Compound  Space group  Theory  Remark  Formation energy [eV per atom]
In3GaAl2AsSb5  P1  r²SCAN  -  -0.3
Nb2 S6 W1  C2/m  HSE06+D3(BJ)  doubtful: it includes the strain energy of another functional's geometry  -1.0
Au2 Ba1 Ca2  I4/mmm  SevenNet-0 (machine-learned potential)  -  -0.7
MgAuZn2  I4/mmm  HSE06  doubtful: it includes the strain energy of another functional's geometry  -0.3
Ag1 B1 Pt2  R3m  PET-MAD-S 1.6 (machine-learned potential)  -  -0.1
Al3GaSn4Te4  Pm  rVV10  -  -0.2
Nb1 Ru2 Ta2 W1  Cmmm  PET-OMAD-S (machine-learned potential)  -  -0.3
Cd1 Hg1 Te5 Zn3  R3m  PBEsol  -  -0.3
Br1 Cl5 Mn1 Tl2  I4mm  LDA  -  -1.1
La5 Ru1 Se4  I4/m  PET-OMAD-S (machine-learned potential)  -  -1.6
ZrScAl6  Fm-3m  r²SCAN  -  -0.5
Fe4 Mn1 Sc1  F-43m  LDA  -  -0.1
Hf3 N8 Nb2 V2 Zr1  P1  r2SCAN+rVV10  doubtful: it includes the strain energy of another functional's geometry  -1.6
Ca1 O4 Y2  Cmcm  PBEsol  -  -3.5
ordered Ba0.5Sr0.5F  R-3m  PET-MAD-S 1.6 (machine-learned potential)  -  -3.1
ordered Sn0.75Ge0.25O2  Immm  HSE06  -  -1.7